First-principles data

When an In atom (neighbours O at 2.10, 2.14, 2.27 and 2.44 Å; H at 1.78 Å; nearest metal Ga at 3.27 Å; 1.78 Å from the defect) at an O vacancy holding one H (charge -1; as H on metal; the missing O was bonded to 3 In; nearest metals In at 2.0 Å, In at 2.6 Å, In at 2.9 Å, Zn at 3.1 Å and In at 3.6 Å) in low-density a-InGaZnO4 model with ρ = 4.75 g·cm⁻³ is calculated with r2SCAN ΔSCF (remark: not checked against measurements; a learned potential made the glass; metals trap two of the electrons, and in HSE06 such forms are almost never as stable as charge +1; without the cell's charged background, about 0.2 eV higher per unit of positive charge), the core-level In 3d binding-energy shift (relative to its element's mean in the defect-free film) is 0.35 eV.